Calculated properties

1. Sc6AlN7 in C2/m, (001) surface, 13.8 Å film: SevenNet-l3i5+D3(BJ) (machine-learned potential) surface energy γ 2.31 J/m2
2. Hf2Ni4ZnAl in P-3m1, (11-20) surface, 10.1 Å film: HSE03 (remark: doubtful: it includes the strain energy of another functional's geometry) surface energy γ 2.04 J/m2
3. Zn2GeTe4 in I-42m, no. 121, (101) face, 10.6 Å thick layer: HSEsol (remark: doubtful: it includes the strain energy of another functional's geometry) surface energy γ 0.28 J/m2
4. calcium hafnate in R-3, no. 148, (11-20) face, 8.3 Å thick layer: SevenNet-0 (machine-learned potential) surface energy γ 1.14 J/m2
5. ScZr2Ni2 in P4/mbm, no. 127, (100) face, 10.9 Å thick layer: GGA-PBEsol surface energy γ 1.83 J/m2
6. RbLi2F3 in Immm, no. 71, (100) face, 9.6 Å thick layer: r²SCAN+SOC surface energy γ 0.48 J/m2
7. Pu2Pt in Pnma, no. 62, (001) face, 18.4 Å thick layer: GGA-PBEsol surface energy γ 1.21 J/m2
8. ordered ZnSn0.5Si0.5As2 in I-42m, no. 121, (100) face, 11.4 Å thick layer: HSE surface energy γ 0.79 J/m2
9. YWN3 in C2/c, (001) surface, 5.8 Å film: GGA-PBEsol surface energy γ 1.34 J/m2
10. Sc3RuAg2 in P4/mmm, no. 123, (110) face, 6.9 Å thick layer: AM05 (remark: doubtful: it includes the strain energy of another functional's geometry) surface energy γ 1.57 J/m2
11. CsScCdCl6 in P312, no. 149, (11-20) face, 6.7 Å thick layer: MS-PBEl (remark: doubtful: it includes the strain energy of another functional's geometry) surface energy γ 0.10 J/m2
12. HCoO2 in R-3m, no. 166, (10-10) face, 5.8 Å thick layer: HSE (remark: doubtful: it includes the strain energy of another functional's geometry) surface energy γ 3.12 J/m2
13. LaCuIn2 in Cmcm, no. 63, (001) face, 10.9 Å thick layer: HISS (remark: doubtful: it includes the strain energy of another functional's geometry) surface energy γ 1.10 J/m2
14. TiCu2Al in P63/mmc, (10-10) surface, 10.6 Å film: HSE (remark: doubtful: it includes the strain energy of another functional's geometry) surface energy γ 2.31 J/m2
15. LaBiTe in Pnma, no. 62, (100) face, 8.0 Å thick layer: GGA-PBEsol surface energy γ 1.01 J/m2
16. Rh4Ni in I4/m, no. 87, (100) face, 8.8 Å thick layer: r²SCAN surface energy γ 2.84 J/m2
17. iron dinitride in Pnnm, no. 58, (010) face, 4.6 Å thick layer: r²SCAN+SOC surface energy γ 0.74 J/m2
18. Ni8SnAs2 in P-1, no. 2, (100) face, 4.1 Å thick layer: HSE (remark: doubtful: it includes the strain energy of another functional's geometry) surface energy γ 1.51 J/m2
19. Ti6CSb2 in Fm-3m, no. 225, (111) face, 19.1 Å thick layer: SOGGA (remark: doubtful: it includes the strain energy of another functional's geometry) surface energy γ 1.61 J/m2
20. Sc5Pd4Zn in P4/mmm, (101) surface, 9.6 Å film: GGA-PBEsol surface energy γ 1.81 J/m2
21. NiCu3 in R-3m, no. 166, (11-20) face, 3.7 Å thick layer: EAM (force field) surface energy γ 2.52 J/m2
22. AgPbSeF in P4/nmm, no. 129, (100) face, 6.1 Å thick layer: HSE surface energy γ 0.44 J/m2
23. BaLaCuS3 in P21/m, no. 11, (010) face, 6.1 Å thick layer: MACE-MPA-0 (machine-learned potential) surface energy γ 0.72 J/m2
24. alpha-osmium tetraphosphide, (010) face, 9.3 Å thick layer: r²SCAN+SOC (remark: doubtful: it includes the strain energy of another functional's geometry) surface energy γ 1.64 J/m2